DFT results

We ran r2SCAN on a Cu dopant on a Ni site in Co2NiB (C2) (1 in 8) and found that its near-Fermi-level density of states (DOS, window half-width ≈ 0.4 eV) is 0.686 states/eV per atom, its degree of spin polarisation around EF is -49.81 %, its net spin magnetisation per cell is 26.18 μ_B and its maximum atom-resolved spin moment is 1.818 μ_B.

We ran HSE06 on a neutral Au-site vacancy (site 2 of 3) in Pd6Au5Al (Immm) (24-atom cell) and found that its near-Fermi-level density of states (DOS, window half-width ≈ 0.4 eV) is 0.248 states/eV per atom.

When Zr substituting for Ti in L12 TiPt3 (Pm-3m) (12.5% Zr) is calculated with r2SCAN, the near-Fermi-level density of states (DOS, window half-width ≈ 0.4 eV) is 0.578 states/eV per atom.

When VCo3Ni3 (P63/m) is calculated with r2SCAN (remark: doubtful), the near-Fermi-level density of states (DOS, window half-width ≈ 0.4 eV) is 0.742 states/eV per atom, the degree of spin polarisation around EF is -28.38 % and the maximum atom-resolved spin moment is 1.870 μ_B.

When neutral antisite Ga on the Ir sublattice in IrZnGa4 (I4/mcm) (24-atom cell) is calculated with r2SCAN+SOC, the near-Fermi-level density of states (DOS, window half-width ≈ 0.4 eV) is 0.355 states/eV per atom.

When Ni5SnSe2 (Fmmm) is calculated with rev-vdW-DF2, the near-Fermi-level density of states (DOS, window half-width ≈ 0.4 eV) is 0.622 states/eV per atom.

We ran optPBE-vdW on a Si dopant on an Al site in AuAl (I4/mcm) (1 in 16) and found that its near-Fermi-level density of states (DOS, window half-width ≈ 0.4 eV) is 0.256 states/eV per atom.

We ran LDA on Ni substituting for Fe in D019 Fe3Ge (P63/mmc) (1 in 18) and found that its near-Fermi-level density of states (DOS, window half-width ≈ 0.4 eV) is 0.800 states/eV per atom, its degree of spin polarisation around EF is -34.04 %, its net spin magnetisation per cell is 36.57 μ_B and its maximum atom-resolved spin moment is 2.258 μ_B.

When a neutral Fe-site vacancy in CaFe2Si2 (I4/mmm) (25-atom cell) is calculated with HSE06, the near-Fermi-level density of states (DOS, window half-width ≈ 0.4 eV) is 0.360 states/eV per atom, the degree of spin polarisation around EF is 7.25 %, the net spin magnetisation per cell is 23.84 μ_B and the maximum atom-resolved spin moment is 2.962 μ_B.

When Co2NbGe2 (I4/mmm) is calculated with HISS+SOC, the near-Fermi-level density of states (DOS, window half-width ≈ 0.4 eV) is 0.335 states/eV per atom.

When Mo6Cr7 (R-3m) is calculated with HSE06, the near-Fermi-level density of states (DOS, window half-width ≈ 0.4 eV) is 0.742 states/eV per atom.

When a K dopant on a Ba site in Ba3Nb4O12 (Im-3m) (1 in 6) is calculated with HISS, the near-Fermi-level density of states (DOS, window half-width ≈ 0.4 eV) is 0.139 states/eV per atom.

We ran SOGGA11 on an Ag dopant on an In site (next to 4 Au, 3 Sb and 3 Sn) in Au4In3SnSb4 (Cm) (1 in 9) and found that its near-Fermi-level density of states (DOS, window half-width ≈ 0.4 eV) is 0.352 states/eV per atom.

When Co3IrAl2Ga2 (Pmmm) is calculated with r2SCAN, the near-Fermi-level density of states (DOS, window half-width ≈ 0.4 eV) is 0.368 states/eV per atom, the degree of spin polarisation around EF is 34.03 %, the Voigt–Reuss–Hill shear modulus is 68.76 GPa, the VRH Young's modulus is 184.3 GPa, the maximum atom-resolved spin moment is 0.587 μ_B and the energy relative to the composition-weighted average of Co3IrAl4 and Co3IrGa4 in their Pmmm forms is 4.038 meV atom⁻¹.

When NbMo3Se4Te4 (P3m1) is calculated with r2SCAN+rVV10, the near-Fermi-level density of states (DOS, window half-width ≈ 0.4 eV) is 0.322 states/eV per atom.

When a Se dopant on an As site (site 3 of 3) in Al5BN3As3 (P3m1) (1 in 12) is calculated with PBEsol, the near-Fermi-level density of states (DOS, window half-width ≈ 0.4 eV) is 0.157 states/eV per atom.